Calculated properties

* polar Pca2₁ ZrO2 with cation-site fractions of 6.25% Ba and 6.25% W, zero stress, single Zr28Ba2W2O64 SQS, homogeneous polarization switching via the tetragonal phase: r2SCAN+rVV10 (remark: not checked against measurements; probably an upper bound; the tetragonal structure is distorted) switching barrier 5.1 meV per formula unit
* a shorted capacitor of polar (Pca21) Hf0.5Zr0.5O2 (001) between Mo(110) electrodes, 8 cation planes thick, ordered alloy, bcc Mo strained to fit the film, abrupt single-domain model, polarization counted from cubic fluorite, with Sc in place of all the outermost cations and 1/2 O removed for each outermost cation at its top interface, polarized away from the top interface: PBEsol on r2SCAN+rVV10 geometries (remark: not checked against measurements) out-of-plane electric field in the film (negative if it opposes the polarization) -5.6 MV/cm
* diamond cubic elemental silicon, indium–selenium defect pair (In(Si)–Se(Si)), charge 0, spin 1/2, about C3v symmetry, nucleus: Si with 3 Si at 2.34 Å and 1 Se at 2.48 Å, with the most spin, mean of 3 alike: DFT-HSE06 (remark: probably depends on the cell's size; the isotropic part lacks core polarization) isotropic ²⁹Si hyperfine coupling a -31.2 MHz, axial ²⁹Si hyperfine coupling b (A∥ = a + 2b) -12.9 MHz
* zinc telluride (ZnTe) (space group F-43m), tin replacing zinc, lowest-energy configuration for each charge state: DD-r2SCAN (remark: not checked against measurements) relaxation volume (charge 0) 28.7 Å³, slope of the formation energy with tensile biaxial strain in the (001) plane (charge 0) -83 meV/%, slope of the formation energy with tensile strain under uniaxial stress along [110] (charge 0) -41 meV/%
* elementary step H2* → 2H* on Ru(0001) in the presence of 3.9 C2H5* per nm², simulation cell of 1.02 nm² in the surface plane: harmonic transition-state theory on rev-vdW-DF2 (remark: this method missed its lab check on clean surfaces' barriers; any barrier to entering the layer is left out) log10 of the reaction probability per collision from the gas (300 °C, if the layer doesn't block it) 0.0
* reaction Al(EtCp)I* → Al(EtCp)* + I* on Al-terminated Ni2Al3(10-11): harmonic transition-state theory on r2SCAN+rVV10//rev-vdW-DF2 (remark: the same calculation in rev-vdW-DF2 missed its lab check on barriers) log10 of the forward rate constant in s⁻¹ (200 °C) 11.6, log10 of the forward rate constant in s⁻¹ (300 °C) 11.7, log10 of the forward rate constant in s⁻¹ (400 °C) 11.7, log10 of the backward rate constant in s⁻¹ (300 °C, per site at unit coverages) 8.3
* In2O3 glass, one He atom, solute at rest in its lowest-energy site in one amorphous cell, centred 2.18 Å from the nearest atom of the solute-free host, minimum solute–host separation r(He–O) = 2.28 Å: r2SCAN+rVV10 (remark: a learned potential made the glass) Bader charge of He -0.04 e, largest displacement of an atom of the glass 0.10 Å, strain energy of the glass 0.03 eV
* As2Se3 glass, reaction Se-Se + HF → Se-F + H-Se of one molecule with one Se-Se bond, at one 2.35 Å bond picked for a low transition state, for a low product and as typical, with the attacked Se bonded to 1 Se and 1 As, and the leaving Se to 1 Se and 1 As at an angle of 101° to the bond: PBE0-D3(BJ) on r2SCAN+rVV10 geometries (remark: a learned potential made the glass; the attacked bond doesn't fully break) computed gap of the cell at Γ (in the product) 2.41 eV
* rutile (titanium(IV) oxide), rhenium replacing titanium, total spin moment of 0 μB in the +3 charge state and 1 μB in the +2 charge state: HSE06 + one-dimensional multiphonon theory (remark: depends on the cell's size; from an extrapolated curve; other routes probably dominate; such values missed their lab check badly, and real capture can be far faster) direct multiphonon capture cross-section at 300 K (electron capture at charge +3) 1.2e-16 cm², direct multiphonon capture cross-section at 150 K (electron capture at charge +3) 1.5e-16 cm², direct multiphonon capture cross-section at 450 K (electron capture at charge +3) 1.2e-16 cm², direct multiphonon capture coefficient at 300 K (electron capture at charge +3) 1.5e-09 cm³/s, activation energy of the capture cross-section near 300 K (electron capture at charge +3) 0.00 eV
* hydroxylated α-Al2O3(0001) (5.1 terminal OH/nm², 5.1 bridging OH/nm²), B atom (in BCl2; bonded to 2 Cl, and to 2 O of the surface) of reacted BCl3 (split into BCl2 (on O) and Cl (on Al)), surface coverage 0.73 nm⁻²: HSE06 ΔSCF on r2SCAN+rVV10 geometries (remark: not checked against measurements; other products may be lower) core-level B 1s binding-energy shift (relative to B bonded to 3 Cl in gaseous BCl3) -1.23 eV
* ruthenium monosilicide (RuSi) (space group Pm-3m), triaxial tension, σ1 = σ2 = σ3: DFT-r2SCAN (remark: past the first instability in r2SCAN) strain energy (at 6% mean linear strain) 278.6 meV/atom, strain energy (at 8% mean linear strain) 461.6 meV/atom, strain energy (at 10% mean linear strain) 672.4 meV/atom, strain energy (at 12% mean linear strain) 902.8 meV/atom, strain energy (at 14% mean linear strain) 1146.9 meV/atom, strain energy (at 16% mean linear strain) 1399.7 meV/atom
* periclase (magnesium monoxide), gallium–scandium defect pair (Ga(Mg)–Sc(Mg)), charge -1, spin 1/2, about C2v symmetry, nucleus: O with 5 Mg at 2.03 to 2.13 Å and 1 Sc at 2.20 Å, 2.2 Å from the atom with the most spin, mean of 2 alike: DFT-HSE06 principal ¹⁷O hyperfine value (smallest in size) 2.78 MHz, principal ¹⁷O hyperfine value (middle in size) 3.32 MHz, principal ¹⁷O hyperfine value (largest in size) -11.1 MHz, core-polarization part of the isotropic ¹⁷O hyperfine coupling 2.60 MHz